{"formula": "Ba8La15LuO32(10-11) surface", "sg": "R-3m", "xc": "DFT (r2SCAN)", "surface energy [J/m²]": 0.8}
{"formula": "PbZrO3", "sg": "R-3", "xc": "r2SCAN+rVV10", "net magnetic moment [μB per atom]": 0.0}
{"formula": "Hf2ZrGe2", "sg": "Cmmm", "xc": "DFT (r2SCAN)", "volume [Å³ per atom]": 19}
{"formula": "AgCr3O8", "sg": "C2/m", "xc": "hybrid DFT (HSE06)", "volume [Å³ per atom]": 14}